DFT results

monoclinic zirconium(IV) oxide, complex of Al at the Zr position and Hf at the Zr position (Al_Zr–Hf_Zr), charge 0, spin 1/2, about C1 symmetry, nucleus: O with 1 Al at 2.11 Å and 2 Zr at 2.32 to 2.33 Å, with the most spin / PBEsol on HSE06 geometries (remark: a lower, rearranged state exists) / ¹⁷O hyperfine coupling (A_xx + A_yy + A_zz)/3 -25.4 MHz / electron–nuclear dipolar coupling constant T for ¹⁷O (A∥ = A_iso + 2T) -92.8 MHz / ¹⁷O quadrupolar coupling constant C_Q -9.54 MHz / local spin population from Voronoi analysis 0.645 electrons
alpha-Al2O3 (R-3c), Zn on Al's site next to a vacancy of Al, charge -2, spin 1, about C1 symmetry, nucleus: O with 4 Al at 1.85 to 2.08 Å, 2.29 Å from the atom with the most spin / DD-PBE0 on HSE06 geometries / ¹⁷O hyperfine coupling (A_xx + A_yy + A_zz)/3 -18.0 MHz / electron–nuclear dipolar coupling constant T for ¹⁷O (A∥ = A_iso + 2T) -10.6 MHz / ¹⁷O quadrupolar coupling constant C_Q 3.27 MHz / local spin population from Voronoi analysis 0.119 electrons
cubic yttrium sesquioxide, complex of F at the O position and Hf at the Y position (F_O–Hf_Y), charge -1, spin 1/2, on the Y site with 6 O at a mean 2.28 Å, about C1 symmetry, nucleus: O with 4 Y at 2.23 to 2.28 Å, 4.06 Å from the atom with the most spin / r2SCAN on HSE06 geometries (remark: in a test radical the isotropic part was over 25% off the all-electron value) / ¹⁷O hyperfine coupling (A_xx + A_yy + A_zz)/3 -15.9 MHz / electron–nuclear dipolar coupling constant T for ¹⁷O (A∥ = A_iso + 2T) -3.67 MHz
monoclinic hafnium(IV) oxide, complex of Nb at the Hf position and a native O interstitial (Nb_Hf–O_i), charge 0, spin 1/2, about C1 symmetry, nucleus: O with 1 O at 2.03 Å and 3 Hf at 2.08 to 2.20 Å, 2.03 Å from the atom with the most spin / HSE06 hybrid DFT (remark: this charge is never the stable one) / ¹⁷O hyperfine coupling (A_xx + A_yy + A_zz)/3 -51.7 MHz / electron–nuclear dipolar coupling constant T for ¹⁷O (A∥ = A_iso + 2T) -65.8 MHz / ¹⁷O quadrupolar coupling constant C_Q -4.07 MHz / electric field gradient asymmetry parameter 0.34 / local spin population from Voronoi analysis 0.387 electrons / atomic s spin population ρ_s (PAW sphere) 0.009 electrons